Ru at the Si position in 4H-silicon carbide (4H, Si(h) site, q = +1, S = 1/2, n_def = 1×10²⁰ cm⁻³, no phonon-carrier scattering) was studied in HSE06 (partly with r²SCAN force constants) + T-matrix and Boltzmann transport (remark: the same calculation in r2SCAN missed its lab check on dopants that give free carriers; the defect's scattering is probably a little low; leaves out scattering by the defect's spin or reorientation; rough, as its electronic state depends on the k-points; the force constants are rough), where its average phonon-defect scattering rate at 2 THz due to force-constant changes only equals 0.089 ns⁻¹, its average phonon-defect scattering rate at 3 THz due to force-constant changes only equals 0.46 ns⁻¹, its average phonon-defect scattering rate at 4 THz due to force-constant changes only equals 1.5 ns⁻¹, its average phonon-defect scattering rate at 6 THz due to force-constant changes only equals 18 ns⁻¹, its average phonon-defect scattering rate at 8 THz due to force-constant changes only equals 100 ns⁻¹ and its average phonon-defect scattering rate at 12 THz due to force-constant changes only equals 61 ns⁻¹.

Si at the Al position in zinc-blende aluminum antimonide (charge state -1, off-site Si (interstitial–vacancy-like), free-carrier scattering neglected, defect concentration 1×10²⁰ cm⁻³) was studied in r²SCAN + T-matrix and Boltzmann transport (remark: this method missed its lab check on dopants that give free carriers; the defect's scattering is probably a little low), where its average phonon-defect scattering rate at 0.5 THz due to force-constant changes only equals 0.37 ns⁻¹, its average phonon-defect scattering rate at 1 THz due to force-constant changes only equals 38 ns⁻¹, its average phonon-defect scattering rate at 1.5 THz due to force-constant changes only equals 64 ns⁻¹, its average phonon-defect scattering rate at 2 THz due to force-constant changes only equals 86 ns⁻¹ and its average phonon-defect scattering rate at 3 THz due to force-constant changes only equals 83 ns⁻¹.

Within r²SCAN + T-matrix and Boltzmann transport, Sr at the Zn position in wurtzite zinc oxide (neutral charge state, defect density 1×10²⁰ cm⁻³) (remark: this method missed its lab check) is found to have an average phonon-defect scattering rate at 1.5 THz due to force-constant changes only of 19 ns⁻¹, an average phonon-defect scattering rate at 2 THz due to force-constant changes only of 110 ns⁻¹, an average phonon-defect scattering rate at 3 THz due to force-constant changes only of 49 ns⁻¹ and an average phonon-defect scattering rate at 4 THz due to force-constant changes only of 26 ns⁻¹.